According to PET-OMat-S (machine-learned potential), Rh at the Ni position in dinickel boride (space group I4/mcm, No. 140) (on 1 of 16 sublattice sites) has a substitution energy of 0.3 eV.

At the BLYP level, Ag substituting for Ni in AuNiBi (space group F-43m) (1 in 8) (remark: doubtful: it includes the strain energy of another functional's geometry) shows a substitution energy of 0.0 eV.